interstitial H in amorphous In-Zn oxide (In:Zn = 1:3), 153-atom sample no. 5 by r²SCAN (remark: a learned potential made the glass; the activation energy is too high, to judge by measurements) -> long-range diffusion barrier relative to the most stable site, q = +1 1.41 eV
MgSiO₃ glass, reaction Si-O + H2O → Si-OH + H-O of one molecule with one Si-O bond, at one 1.55 Å bond between the attacked Si (bonded to 4 O) and the leaving O (bonded to 1 Si and 1 Mg, bond angle 151°), selected for its low transition state by rev-vdW-DF2 on r2SCAN+rVV10 geometries (remark: barely checked against measurements; a learned potential made the glass; other bonds change too; probably about 0.2 eV too low, to judge by coupled cluster on molecules; the search is unsure in glasses with a metal; the attacked bond doesn't fully break) -> E_TS (vs. free gas + empty glass) 0.10 eV
decomposition of surface-bound N₂O to surface-bound N₂ and O on Ru(0001) with 7.9 coadsorbed CO per nm², in-plane cell area 1.02 nm² by RPBE//rev-vdW-DF2 -> reverse activation energy relative to the separately adsorbed products 2.67 eV, TS energy vs. gas-phase reactant 1.22 eV, ΔE_TS relative to the clean surface (gas-phase reference for both) 1.35 eV
Cu in Fm-3m, step along [1-12] on the (110) surface, unreconstructed, one layer high, from the vicinal (5 3 -1) surface with terraces 4.1 Å wide by RPBE on rescaled PBEsol geometries (remark: the same calculation in r2SCAN+rVV10 missed its lab check) -> energy to form one repeat length of step edge 125 meV, step energy per unit length 27.8 meV/Å
5-atom rhodium nucleus on the clean TiC(100) surface, lowest total energy among the structures sampled, no cluster-surface reaction by GGA-PBEsol (remark: the same calculation in r2SCAN+rVV10 missed its lab check; a larger cell may hold a lower, longer shape; rests on an intact structure that is metastable against reacting with the surface) -> per-atom dissociation energy of the supported cluster into isolated adatoms 0.65 eV, detachment energy of one atom to an isolated adatom 0.85 eV, E_f/atom, referenced to the bulk metal 0.96 eV, binding energy per atom relative to free atoms (positive = bound) 5.72 eV, fragmentation energy into adsorbed clusters of 3 and 2 atoms 1.01 eV
CaF2 in Fm-3m, interstitial C by r²SCAN -> d_min(C–F), q = +2 1.45 Å, d_min(C–F), q = +1 1.48 Å, d_min(C–F), q = 0 1.41 Å, d_min(C–F), q = -1 1.53 Å, d_min(C–Ca), q = -2 2.26 Å, d_min(C–Ca), q = -3 2.14 Å
tetragonal tungsten silicide in I4/mmm, No. 139, C11b structure, (110)[11̄1] shear superimposed on a constant hydrostatic tensile stress of 2 GPa, other stress components relaxed, stress and strain relative to the hydrostatic state by r²SCAN -> d_min(W–Si) at peak stress (neighbor pairs of the unstrained lattice) 2.54 Å, maximum W–Si bond length at peak stress (bonds as defined in the unstrained crystal) 2.97 Å, min. Si-Si distance at max. stress (neighbors defined at zero strain) 2.56 Å, length of the longest original Si–Si bond at the stress maximum 2.97 Å
gaseous C6H5I, name: iodobenzene by ωB97M-V//ωB97X-D3(BJ) (remark: not checked against measurements) -> AEA 0.40 eV, vertical detachment energy of the anion 2.10 eV
the gas-phase dissociative ionization e⁻ + BFCl2 → BCl2 + F⁺ + 2 e⁻ by B2GP-PLYP-D3(BJ)//ωB97X-D3(BJ) (remark: not checked against measurements) -> 0 K thermochemical limit for the reaction 24.40 eV
the gas-phase ion-pair formation e⁻ + ZnEt(NMe2) → Zn(NMe2)⁻ + C2H5⁺ + e⁻ by r2SCAN-D4//ωB97X-D3(BJ) (remark: not checked against measurements) -> 0 K thermochemical limit for the reaction 9.66 eV
amorphous In-Ga oxide (In:Ga = 1:5), O atom (neighbours Ga at 1.89 Å (which has 4 O), Ga at 2.02 Å (4 O), Ga at 2.10 Å (6 O), In at 2.26 Å (5 O); 2.62 Å from the defect) at an O vacancy (charge +1; the missing O was bonded to 1 In and 2 Ga; nearest metals Ga at 1.9 Å, In at 2.2 Å, Ga at 2.4 Å, Ga at 3.4 Å and Ga at 3.7 Å) by HSE06 on r2SCAN geometries (remark: not checked against measurements; a learned potential made the glass; this form is never the stable one in HSE06) -> isotropic component of the ¹⁷O hyperfine tensor -112 MHz, smallest-magnitude principal component of the oxygen-17 hyperfine interaction -96.0 MHz, intermediate-magnitude principal value of the ¹⁷O hyperfine tensor -97.0 MHz, largest-magnitude ¹⁷O A-tensor principal component -143 MHz
Pb-doped m-HfO₂ (P21/c), 3.12 cat% Pb, with 1.56% compensating O vacancies, σ = 0, single SQS configuration, Hf₃₁PbO₆₃ by r²SCAN (remark: not checked against measurements) -> energy relative to the polar o-phase (Pca2_1) -45.3 meV per formula unit
gaseous Si(NEtMe)(OMe)2, name: (ethylmethylamido)dimethoxosilicon by ωB97X-D3(BJ) -> stockholder (Hirshfeld) charge on Si 0.36 e, net charge on the NEtMe moiety from Hirshfeld population analysis -0.06 e, net charge of each methoxo ligand from Hirshfeld analysis -0.14 e, integrated spin density on the Si atom (Hirshfeld partitioning) 0.69, Hirshfeld spin on the ethylmethylamide ligand 0.14, spin population on each methoxido ligand from Hirshfeld analysis 0.1
hydrogen interstitial (H_i) in a-In-Ga-Zn-O with In:Ga:Zn = 1:1:4, S5 (156-atom structural model) by r²SCAN (remark: a learned potential made the glass; not checked against measurements) -> average relative energy across all O sites, with the most stable configuration found as zero, charge +1 0.75 eV, standard deviation of the energy over all O sites, charge +1 0.36 eV
amorphous mixed oxide of indium, gallium and zinc in the atomic proportions 2:2:1, O atom (bonded to 1 In, 2 Ga and 1 Zn; 3.84 Å from the defect) at interstitial H (charge -1; as H on metal; nearest metals In at 1.9 Å, In at 2.0 Å, Ga at 2.8 Å, Ga at 3.0 Å and In at 3.3 Å) by r²SCAN (remark: not checked against measurements; a learned potential made the glass; usually not the lowest form at this charge; without the cell's charged background, about 0.2 eV higher per unit of positive charge; with the core hole its sign may differ) -> initial-state O 1s core-level shift (CLS) from the mean O binding energy in the defect-free film 0.24 eV, defect-induced initial-state shift in the O 1s binding energy of the same atom 0.03 eV
homogeneous gas reaction SiHCl₃ + SiF₂ → SiHF₂SiCl₃ (bond insertion) by r2SCAN-D4//ωB97X-D3(BJ) (remark: the same calculation in ωB97M-V missed its lab check on activation energies) -> enthalpic barrier at 298 K from infinitely separated reactants along the singlet reaction path 87.7 kJ mol⁻¹